Computed values

Compound & Space group & System & Functional & Remark & Result \\
\hline
Fe2(S2)(SO4)2·22H2O & P-1 & - & r²SCAN+rVV10 & - & density 1.84 g/cm³; energy above competing phases 27 meV/atom; cohesive energy 3.72 eV/atom \\
AlGe5Bi2 & Pm & - & r²SCAN+rVV10 & - & volume 25.7 Å³/atom \\
S & C2/c & (041) surface & r²SCAN+D4 & perhaps lowered by a distortion & surface energy 0.04 J/m2 \\
BiCu(CO3)2 & P21/c & - & r²SCAN+rVV10 & - & volume 12.2 Å³/atom \\
In$_{2}$SiS$_{5}$ & P$\bar{1}$ & - & r²SCAN+rVV10 & - & volume 21.7 Å³/atom \\
Li$_{2}$Ru$_{2}$BAs$_{2}$ & I4/mmm & - & DFT (r2SCAN) & - & formation energy -0.37 eV/atom \\
KCoAs & P4/nmm & (001) surface, no spin & r²SCAN+rVV10 & - & work function 2.60 eV \\
CoFeTe2 & Pc, No. 7 & - & DFT (r2SCAN) & - & density 5.92 g/cm³; energy above competing phases 85 meV/atom; cohesive energy 3.56 eV/atom \\
HfFe4P2 & P42/mnm & (221) surface & DFT (r2SCAN) & - & surface energy 1.77 J/m2 \\
Nb$_{2}$ReCoB$_{3}$ & Cmcm & (130) slab & DFT (r2SCAN) & - & surface energy 2.84 J/m2 \\
Mg$_{9}$V$_{7}$O$_{16}$ & C2/m & - & r²SCAN+U & - & bulk modulus 174 GPa \\
ReN$_{2}$ (rhenium dinitride) & Fd$\bar{3}$m & - & DFT (r2SCAN) & - & density 4.81 g/cm³; energy above competing phases 156 meV/atom; cohesive energy 5.60 eV/atom; states at Fermi level 0.38 per eV per atom \\
Si3BN5 & P3 & - & DFT (r2SCAN) & - & volume 10.1 Å³/atom \\
Sr2Co2N3 & P-4m2 & - & DFT (r2SCAN) & - & largest atomic moment 1.70 μB; magnetisation 0.00 T; size of the spin polarisation at Fermi level 0.00 %; lead of parallel spins over the best other order -159.5 meV per magnetic atom \\
HfCuAg$_{2}$ & P4 & - & DFT (r2SCAN) & - & volume 17.5 Å³/atom \\
CrGe$_{2}$ & I4/mcm & - & DFT (r2SCAN) & - & formation energy 0.11 eV/atom \\
TiSnWO$_{7}$ & P2$_{1}$ & - & r²SCAN+rVV10 & - & formation energy -2.51 eV/atom \\
Cu$_{3}$O$_{2}$(BO$_{3}$) & P2$_{1}$/c & - & r²SCAN+U & - & net moment per magnetic atom with spins free to turn 0.00 μB \\
ThMn3Al2 & P6/mmm & - & DFT (r2SCAN) & - & magnetic moment 0.00 μB/atom \\
Rb$_{3}$K(BF$_{4}$)$_{4}$ & P2$_{1}$/m & - & DFT (r2SCAN) & - & magnetic moment 0.00 μB/atom \\
Ti2W3B6 & I41md & - & DFT (r2SCAN) & - & density 10.99 g/cm³; energy above competing phases 16 meV/atom; cohesive energy 7.14 eV/atom; states at Fermi level 0.28 per eV per atom \\
Nb5MoSb2 & I4/mcm & - & DFT (r2SCAN) & - & formation energy -0.11 eV/atom \\
Li$_{5}$Co$_{5}$Fe$_{2}$Al$_{2}$O$_{14}$ & P2/m & - & r²SCAN+U & - & bulk modulus 158 GPa \\
InGa$_{2}$AlO$_{6}$ & P2$_{1}$/c & - & r²SCAN+rVV10 & - & formation energy -2.37 eV/atom \\